{"compound": "BeZnSi2P4", "space_group": "I-42m", "method": "evGW0 from r²SCAN", "minimum vertical QP gap in eigenvalue-only self-consistent GW with fixed W (evGW0) [eV]": 1.83}